Crystal	Space group	Method	Result
AlZn3Rh4	P4/mmm, tetragonal	r²SCAN	interband contribution to ε2 at 3 eV 12; interband contribution to ε2 at 5 eV 4.3
PtPd3Ge2	Ibam, orthorhombic	r²SCAN	interband contribution to ε2 at 0.5 eV 33; interband contribution to ε2 at 0.75 eV 33; interband contribution to ε2 at 1 eV 37; interband contribution to ε2 at 1.25 eV 37; interband contribution to ε2 at 1.5 eV 35; interband contribution to ε2 at 2 eV 23
Ga3Zn6La2	P-62m, hexagonal	r²SCAN	interband contribution to ε2 at 3 eV 15; interband contribution to ε2 at 5 eV 8.0
YPd3Cu8	P3m1	r²SCAN	interband contribution to ε2 at 0.5 eV 121; interband contribution to ε2 at 0.75 eV 49; interband contribution to ε2 at 1 eV 32; interband contribution to ε2 at 1.25 eV 29; interband contribution to ε2 at 1.5 eV 25; interband contribution to ε2 at 2 eV 21